Simulation summary

formula, symmetry, system, theory, atomic volume [Å^3/atom]
HfVSi4, Amm2, at 10 GPa, DFT-PBE, 13.8